Computed values

According to SOGGA, Ge2 Si2 Ta1 Zr1 in C2/m has a calculated band gap E$_g$ of 0.00 eV. According to SevenNet-0 (machine-learned potential), In$_2$TiLa$_5$N$_2$ in I4/mmm has a Hill-averaged shear modulus G$_H$ of 23.96 GPa, an aggregate Young's modulus Y (VRH) of 64.40 GPa, an elastic stiffness constant C$_{11}$ of 92.26 GPa, an elastic stiffness constant C$_{12}$ of 56.08 GPa, an elastic stiffness constant C$_{13}$ of 50.52 GPa and an elastic stiffness constant C$_{33}$ of 123.9 GPa. At the r2SCAN+D3(BJ) level, Ca$_4$ClF$_3$At$_4$ in I$\bar{4}$2m (remark: doubtful: the cell and its end members may not have kept one structure) shows an alloy formation enthalpy from the P4/nmm parent compounds CaFAt and CaClAt of 50.39 meV atom⁻¹. According to hybrid DFT (HSE06), Pd2Ag2Zn in I4/mmm has a lowest Γ-point phonon frequency excluding acoustic modes (imaginary reported as negative) of 82.93 cm-1. According to MACE-MPA-0 (machine-learned potential), MnTiF6 in Fm-3m (+2% uniaxial strain along [111]) (remark: without LO-TO splitting) has a top zone-centre optical mode of 625 cm-1. According to HSE06@PBE, C54 Al$_2$Ru (under 4 GPa pressure) has a calculated E$_g$ (direct) of 1.780 eV. At the DFT-PBEsol level, Al$_4$IrCoTi$_4$ in P$\bar{1}$ (remark: doubtful: it relaxed to a cell whose proportions differ from the given one's by over 8%) shows a cell volume per atom of 14.7 Å³/atom. According to DFT (r2SCAN), disilicon dinitride oxide in Cmc2$_1$ has a distance from Si to its farthest first-shell neighbor of 1.729 Å.